Task: estimate the DFT (r2SCAN) result for La₁₂Ge₆C (R3̄, #148).
Answer: average volume per atom 30.9 Å^3/atom

Task: estimate the DFT (r2SCAN) result for Mg₃In₂Ga₂ (C2/m, #12).
Answer: average volume per atom 21.4 Å^3/atom

Q: What does DFT (r2SCAN) give for SrNbSbO6 (P-31c)?
A: The average volume per atom is 14.5 Å^3/atom.

Task: estimate the DFT (r2SCAN) result for U2Co3Ge (P63/mmc).
Answer: average volume per atom 14.6 Å^3/atom